Ir (iridium) (space group Fm-3m, #225), O–O complex, with each O sitting off-centre in its own Ir vacancy,, 108-site supercell, 5.82 Å apart, on lattice sites 4.72 Å apart, sharing no host neighbours, each O beside 3 Ir by r²SCAN → largest of the 2 distinct O off-site displacements 1.13 Å